Calculated properties

Task: estimate the r2SCAN+U result for CaV4O8 in #12.
Answer: atomic volume 12.7 Å³ per atom

Task: estimate the DFT (r2SCAN) result for Sr2Pd2Pt in #71.
Answer: intensity reflection coefficient at 450 nm 46 %, intensity reflection coefficient at 550 nm 43 %, intensity reflection coefficient at 633 nm 43 % and intensity reflection coefficient at 650 nm 44 %

Q: What does DFT (r2SCAN) give for Sc7Mg5 in #8?
A: The atomic volume is 24.1 Å³ per atom.

Task: estimate the DFT (r2SCAN) result for CuAg2In4 in #12.
Answer: ρλ along the worst axis 12.9 ×10⁻¹⁶ Ω m²

Task: estimate the DFT (r2SCAN) result for BiScO3 in C2/c.
Answer: modulus of rigidity 61.6 GPa, Young modulus 153 GPa, Poisson ratio 0.24, density 7.28 g cm⁻³, incompressibility K 94.5 GPa and universal anisotropy index A^U 0.18

Q: What does DFT (r2SCAN) give for the 121Sb Mössbauer spectrum of half-Heusler MgCuSb in F-43m?
A: The Sb IS vs. InSb is 1.56 mm/s and the Sb Mössbauer quadrupole coupling constant e²qQ is 0.00 mm/s.

Q: What does DFT (r2SCAN) give for Y2ZrRh3 in #164?
A: The absorption cross section per unit volume of a small sphere in water from 400 to 700 nm is 18 μm²/μm³ and the absorption cross section per unit volume of a small sphere in water from 700 to 1350 nm is 7.1 μm²/μm³.

Q: What does DFT (r2SCAN) give for CuZn(SO4)2 in P21/c?
A: The d_NN(S–O) is 1.46 Å, the d_NN(Cu–O) is 1.91 Å and the d_NN(Zn–O) is 2.01 Å.

Task: estimate the r2SCAN+rVV10 result for NaAgSr2Cl6 in #146.
Answer: E_f -2.26 eV per atom

Task: estimate the r2SCAN+U result for Ba3CeCr2O9 in #5.
Answer: hole effective mass along the b axis 2.3 mₑ and hole mass m_h at 15 degrees from [10−1] 28 mₑ

Task: estimate the r2SCAN+rVV10 result for C4H10CuN2O4 in #12.
Answer: bulk modulus B_0 31 GPa

Q: What does DFT (r2SCAN) give for Rh2In2Ga in #127?
A: The n(Ga 4s) per atom summed over filled states is 1.1, the Ga 4s-band center vs. E_F (occupied states) is -7.13 eV, the n(Ga 4p) per atom summed over filled states is 1.9 and the Ga 4p-band center vs. E_F (occupied states) is -4.23 eV.

Task: estimate the r2SCAN+rVV10 result for RbNa2ScCl6 in #5.
Answer: ⟨q_Bader⟩(Rb) 0.89 e, ⟨q_Bader⟩(Na) 0.88 e, ⟨q_Bader⟩(Sc) 2.03 e and ⟨q_Bader⟩(Cl) -0.78 e

Task: estimate the r2SCAN+U+rVV10 result for K4MnBr6 in #167.
Answer: E_f -1.79 eV per atom

Q: What does DFT (r2SCAN) give for TlCeMnS3 in #62?
A: The E_above_hull is 10 meV/atom, the cohesive energy E_c is 4.52 eV per atom, the density is 5.59 g cm⁻³ and the formation energy per atom including spin-orbit coupling is -1.472 eV per atom.

Task: estimate the DFT (r2SCAN) result for Sc5SbS4 in #71.
Answer: n(S 3p) per atom summed over filled states 4.8 and S 3p-band center vs. E_F (occupied states) -5.53 eV